DFT results

Compound & Space group & Case & Method & Remark & Isotropic hf interaction constant a of ⁶⁹Ga [MHz] & ⁶⁹Ga anisotropic hyperfine parameter b (A∥ = a + 2b) [MHz] \\
\hline
wurtzite gallium mononitride & - & nearest-neighbor Be$_{Ga}$–F$_{i}$ pair, charge -1, spin 1/2, about Cs symmetry, nucleus: Ga with 4 N at 1.96 to 1.97 Å, 2.46 Å from the atom with the most spin & HSE06 & the isotropic part lacks core polarization & -81.3 & 2.89 \\
beta-gallium sesquioxide & C2/m & nearest-neighbor Fe$_{Ga}$–Sn$_{Ga}$ pair, charge +1, spin 5/2, on the Ga site with 6 O at a mean 2.00 Å and the Ga site with 6 O at a mean 2.00 Å, about C1 symmetry, nucleus: Ga with 4 O at 1.83 to 1.86 Å, 3.26 Å from the atom with the most spin & PBEsol on HSE06 geometries & the isotropic part lacks core polarization & 8.73 & 0.98 \\